DFT results

Calculations on a neutral native potassium interstitial in RuAgKF₆ (space group P312) (supercell size: 27 atoms) with r²SCAN yield a largest displacement of a host atom of 0.744 Å.